First-principles data

* Zn6S2Se3Te (No. 156): r²SCAN formation energy -0.81 eV/atom
* ordered In0.8Ga0.2Sb (No. 44): PET-OMAD-S (machine-learned potential) elastic Debye temperature 196.6 K